Calculated properties

vapor-phase conversion of SiH₂(CH₃)₂ and OH into SiH₂(CH₂)(CH₃) and H₂O by an abstraction mechanism / PBE0-D3(BJ)//ωB97X-D3(BJ) (remark: the same calculation in ωB97M-V missed its lab check on activation energies) / ΔH‡(298 K) relative to separated reactants on the doublet surface: -10.9 kJ mol⁻¹
gas-phase reaction Sn(tBu)(NMe2)3 → SnH(tBu)(NMe2)2 + MeN=CH2 / r2SCAN-D4//PBE0-D3(BJ) (remark: not checked against measurements) / single-step enthalpy barrier at 298 K: 203.9 kJ mol⁻¹
gas-phase reaction HCl + cyclo[OSiH2OSiH2OSiH2OSiH2] → HOSiH2OSiH2OSiH2OSiH2Cl, second reactant: a molecular model of a siloxane ring of four Si; surface modeled: silica / PBE0-D3(BJ)//ωB97X-D3(BJ) (remark: not checked against measurements; part of the path wasn't followed, so the barrier may be higher) / singlet TS enthalpy relative to isolated reactants (T = 298 K): 68.4 kJ mol⁻¹
gas-phase conversion of Ti(CH₃)Cl₃ to Ti(SiH₃)Cl₃ via silylation by Si₂H₆ with release of SiH₃CH₃ / CCSD(T)//ωB97X-D3(BJ) (remark: not checked against measurements; a lower saddle may exist; its basis overbinds saddles with such heavy atoms, so the barrier is probably too low) / singlet TS enthalpy relative to isolated reactants (T = 298 K): 147.4 kJ mol⁻¹
gas-phase protolysis Ru(C2H5)Cp(CO)2 + CH3OH → Ru(C2H5)(CH3O)(CO)2 + CpH / ωB97M-V//ωB97X-D3(BJ) (remark: this method missed its lab check on activation energies; the saddle lies below the separated products; part of the path wasn't followed, so the barrier may be higher) / singlet TS enthalpy relative to isolated reactants (T = 298 K): 135.3 kJ mol⁻¹
gas-phase reaction SiH(NMe2)3 → Si(NMe2)2 + HNMe2 / r2SCAN-D4//PBE0-D3(BJ) (remark: not checked against measurements) / single-step enthalpy barrier at 298 K: 276.1 kJ mol⁻¹
the gas-phase reaction Zr(OMe)4 → ZrH(OMe)3 + HCHO / PBE0-D3(BJ) (remark: not checked against measurements; the saddle lies below the separated products) / single-step enthalpy barrier at 298 K: 240.2 kJ mol⁻¹ / one-step activation entropy at 298 K and 1 bar: 12 J/(mol K)
gas-phase reaction SnH3Cl → SnH2 + HCl / r2SCAN-D4//PBE0-D3(BJ) (remark: not checked against measurements) / single-step enthalpy barrier at 298 K: 179.2 kJ mol⁻¹
gas-phase reaction HiPr-amd → CH3CH(CH3)NC(CH3)NC(CH3)CH3 + H2, HiPr-amd: N,N'-diisopropylacetamidine / RPBE//PBE0-D3(BJ) (remark: the same calculation in ωB97M-V missed its lab check on main-group barriers) / single-step activation enthalpy at 298 K: 190.5 kJ mol⁻¹
gas-phase reaction SiF3(NEtMe) → SiHF3 + MeN=CHMe / ωB97M-V//PBE0-D3(BJ) (remark: not checked against measurements) / single-step enthalpy barrier at 298 K: 291.8 kJ mol⁻¹ / one-step activation free energy at 298 K and 1 bar: 293 kJ mol⁻¹ / one-step activation free energy at 500 K and 1 bar: 294 kJ mol⁻¹ / one-step activation free energy at 700 K and 1 bar: 295 kJ mol⁻¹
the gas-phase reaction GeH4 + H2S → GeH3(SH) + H2 / ωB97M-V//PBE0-D3(BJ) (remark: not checked against measurements; the barrier from the reactants' complex may be much higher) / one-step barrier height in enthalpy at 298 K with respect to the free reactants: 228.2 kJ mol⁻¹ / Δ‡G (one step, 298 K, 1 bar, from separated reactants): 263 kJ mol⁻¹ / Δ‡G (one step, 500 K, 1 bar, from separated reactants): 286 kJ mol⁻¹ / Δ‡G (one step, 700 K, 1 bar, from separated reactants): 309 kJ mol⁻¹
vapor-phase conversion of ScCl₃ and SiH₃ into ScCl₂ and SiH₃Cl by an abstraction mechanism / PW6B95-D3(BJ)//ωB97X-D3(BJ) (remark: the same calculation in ωB97M-V missed its lab check on activation energies; the saddle lies below the separated products) / ΔH‡(298 K) relative to separated reactants on the doublet surface: -28.7 kJ mol⁻¹
gas-phase abstraction Si(CH3)3(N(CH3)2) + H → Si(CH2)(CH3)2(N(CH3)2) + H2 / PW6B95-D3(BJ)//ωB97X-D3(BJ) (remark: the same calculation in ωB97M-V missed its lab check on activation energies) / ΔH‡(298 K) relative to separated reactants on the doublet surface: 25.7 kJ mol⁻¹
gas-phase silylation Ta((CH3)3CN)(N(CH3)2)3 + SiH4 → Ta((CH3)3CN)(N(CH3)2)2(SiH3) + HN(CH3)2 / r2SCAN-D4//ωB97X-D3(BJ) (remark: not checked against measurements) / singlet TS enthalpy relative to isolated reactants (T = 298 K): 107.4 kJ mol⁻¹
gas-phase reaction Ru(tmm)(CO)2 + SiH3NHSiH3 → RuH(N(SiH3)2)(tmm)(CO)2, second reactant: a molecular model of an imide bridge; surface modeled: silicon nitride; tmm: trimethylenemethane / PBE0-D3(BJ)//ωB97X-D3(BJ) (remark: not checked against measurements; the saddle lies below the product) / singlet TS enthalpy relative to isolated reactants (T = 298 K): 62.2 kJ mol⁻¹
the gas-phase reaction Al(CH3)3 + Si(OH)(NH2)3 → Al(OSi(NH2)3)(CH3)2 + CH4, second reactant: a molecular model of a silanol on nitride; surface modeled: silicon nitride / CCSD(T)//ωB97X-D3(BJ) (remark: not checked against measurements) / singlet TS enthalpy relative to isolated reactants (T = 298 K): -29.5 kJ mol⁻¹
gas-phase reaction Mo(OMe)6 + NH3 → Mo(NH2)(OMe)5 + MeOH / ωB97M(2)//PBE0-D3(BJ) (remark: not checked against measurements; the barrier from the reactants' complex may be much higher) / one-step barrier height in enthalpy at 298 K with respect to the free reactants: 79.9 kJ mol⁻¹
gas-phase reaction As(NMe2)3 + H2O → As(NMe2)2(OH) + HNMe2 / CCSD(T)//PBE0-D3(BJ) (remark: not checked against measurements; the barrier from the reactants' complex may be much higher) / one-step barrier height in enthalpy at 298 K with respect to the free reactants: 76.0 kJ mol⁻¹
gas-phase reaction Ta(OMe)5 + NH3 → Ta(NH2)(OMe)4 + MeOH / ωB97M(2)//PBE0-D3(BJ) (remark: not checked against measurements; the saddle lies below the separated products; the barrier from the reactants' complex may be much higher) / one-step barrier height in enthalpy at 298 K with respect to the free reactants: 11.7 kJ mol⁻¹
gas-phase reaction Zn(OEt)2 + H2S → Zn(OEt)(SH) + EtOH / ωB97M-V//PBE0-D3(BJ) (remark: not checked against measurements; the reactants first form a complex; the barrier from the reactants' complex may be much higher) / one-step barrier height in enthalpy at 298 K with respect to the free reactants: -16.4 kJ mol⁻¹ / Δ‡G (one step, 298 K, 1 bar, from separated reactants): 29 kJ mol⁻¹ / Δ‡G (one step, 500 K, 1 bar, from separated reactants): 61 kJ mol⁻¹ / Δ‡G (one step, 700 K, 1 bar, from separated reactants): 92 kJ mol⁻¹
gas-phase reaction Sn(Me-amd)2 + H2O → Sn(OH)(Me-amd) + HMe-amd, Me-amd: N,N'-dimethylacetamidinato / r2SCAN-D4//PBE0-D3(BJ) (remark: not checked against measurements; the saddle lies below the separated products; the reactants first form a complex; the barrier from the reactants' complex may be much higher) / one-step barrier height in enthalpy at 298 K with respect to the free reactants: -32.9 kJ mol⁻¹
the gas-phase reaction Sb(OMe)3 + H2O → Sb(OH)(OMe)2 + MeOH / r2SCAN-D4//PBE0-D3(BJ) (remark: not checked against measurements; the barrier from the reactants' complex may be much higher) / one-step barrier height in enthalpy at 298 K with respect to the free reactants: 20.8 kJ mol⁻¹
gas-phase protolysis WH2Cp2 + HI → WH2CpI + CpH / ωB97M-V//ωB97X-D3(BJ) (remark: this method missed its lab check on activation energies; the saddle lies below the separated products) / singlet TS enthalpy relative to isolated reactants (T = 298 K): 89.3 kJ mol⁻¹
vapor-phase ligand metathesis of MoCl₅ with SiH(CH₃)₃ giving MoHCl₄ and SiCl(CH₃)₃ / ωB97M-V//ωB97X-D3(BJ) (remark: not checked against measurements) / ΔH‡(298 K) relative to separated reactants on the doublet surface: 12.0 kJ mol⁻¹
gas-phase reaction ZrCp(OtBu)3 → ZrCp(OH)(OtBu)2 + Me2C=CH2 / r2SCAN-D4//PBE0-D3(BJ) (remark: not checked against measurements) / single-step enthalpy barrier at 298 K: 224.1 kJ mol⁻¹
gas-phase protolysis Ir(Me-amd)(CO)2 + N2H4 → Ir(NH2NH)(CO)2 + HMe-amd, HMe-amd: N,N'-dimethylacetamidine, Me-amd: N,N'-dimethylacetamidinate / PW6B95-D3(BJ)//ωB97X-D3(BJ) (remark: the same calculation in ωB97M-V missed its lab check on activation energies; the saddle lies below the separated products) / singlet TS enthalpy relative to isolated reactants (T = 298 K): -9.5 kJ mol⁻¹
the gas-phase abstraction Ru(chd)(CO)3 + NH2 → Ru(cyclo[CH2CHCHCHCHCH])(CO)3 + NH3, chd: 1,3-cyclohexadiene / ωB97M-V//ωB97X-D3(BJ) (remark: this method missed its lab check on activation energies) / ΔH‡(298 K) relative to separated reactants on the doublet surface: 16.6 kJ mol⁻¹
gas-phase reaction MoCp(allyl)(CO)2 + H2 → Mo(allyl)H(CO)2 + CpH / ωB97M-V//PBE0-D3(BJ) (remark: not checked against measurements; the saddle lies below the separated products; oxidative addition wasn't searched) / one-step barrier height in enthalpy at 298 K with respect to the free reactants: 241.1 kJ mol⁻¹ / Δ‡G (one step, 298 K, 1 bar, from separated reactants): 272 kJ mol⁻¹ / Δ‡G (one step, 500 K, 1 bar, from separated reactants): 294 kJ mol⁻¹ / Δ‡G (one step, 700 K, 1 bar, from separated reactants): 317 kJ mol⁻¹
gas-phase reaction SiHBr3 → SiBr2 + HBr / r2SCAN-D4//PBE0-D3(BJ) (remark: the same calculation in ωB97M-V missed its lab check on main-group barriers) / single-step activation enthalpy at 298 K: 231.2 kJ mol⁻¹
the gas-phase reaction AlH(N(CH3)2)2 → AlH2(N(CH3)2) + CH3NCH2 / CCSD(T)//PBE0-D3(BJ) (remark: the same calculation in ωB97M-V missed its lab check on main-group barriers) / single-step activation enthalpy at 298 K: 181.9 kJ mol⁻¹
gas-phase reaction TaEt5 + NH3 → TaEt4(NH2) + C2H6 / ωB97M-V//PBE0-D3(BJ) (remark: not checked against measurements; the barrier from the reactants' complex may be much higher) / one-step barrier height in enthalpy at 298 K with respect to the free reactants: 39.9 kJ mol⁻¹ / Δ‡G (one step, 298 K, 1 bar, from separated reactants): 85 kJ mol⁻¹ / Δ‡G (one step, 500 K, 1 bar, from separated reactants): 116 kJ mol⁻¹ / Δ‡G (one step, 700 K, 1 bar, from separated reactants): 147 kJ mol⁻¹
gas-phase reaction SiEtF3 → SiHF3 + C2H4 / PBE0-D3(BJ) (remark: not checked against measurements) / single-step enthalpy barrier at 298 K: 349.3 kJ mol⁻¹ / one-step activation entropy at 298 K and 1 bar: -12 J/(mol K)